BiBrCa4Te2 (space group P2); PET-OMat-S+D3(BJ) (machine-learned potential); speed of sound (shear waves, polycrystal) 2.219 km/s; Debye temperature Θ_D from the average sound velocity 233.1 K